First-principles data

Task: estimate the BEEF-vdW result for Y2Ni2Sn [Immm].
Answer: volumetric mass density 6.74 g/cc and DOS(EF) 0.63 per eV per atom

Task: estimate the r2SCAN result for ThCr2Si2-type BaCo2As2 [I4/mmm] (no spin).
Answer: volumetric mass density 6.98 g/cc, cohesive energy per atom 4.05 eV per atom and DOS(EF) 0.956 per eV per atom

Q: What does r2SCAN give for HfSiS [P4/nmm]?
A: The volumetric mass density is 7.94 g/cc, the formation energy with respect to competing phases is -74 meV per atom, the cohesive energy per atom is 5.92 eV per atom and the DOS(EF) is 0.12 per eV per atom.

Q: What does r2SCAN+rVV10 give for Cs2S2 [Immm]?
A: The volumetric mass density is 3.30 g/cc, the formation energy with respect to competing phases is 12 meV per atom and the cohesive energy per atom is 3.08 eV per atom.
As measured, it has a density of 3.83 g/cm³.

Q: What does r2SCAN give for KHgF3 [Pnma]?
A: The volumetric mass density is 5.73 g/cc, the formation energy with respect to competing phases is -2 meV per atom and the cohesive energy per atom is 2.96 eV per atom.

Task: estimate the r2SCAN+rVV10 result for Ce4Li2N4S3 [R-3m].
Answer: volumetric mass density 5.47 g/cc, formation energy with respect to competing phases 2 meV per atom and cohesive energy per atom 5.66 eV per atom

Q: What does r2SCAN give for YNaO2 [R-3m]?
A: The volumetric mass density is 4.34 g/cc and the cohesive energy per atom is 5.76 eV per atom.

Task: estimate the r2SCAN result for Rh4LaB4 [P4_2/n].
Answer: volumetric mass density 8.56 g/cc, formation energy with respect to competing phases 19 meV per atom, cohesive energy per atom 6.26 eV per atom and DOS(EF) 0.28 per eV per atom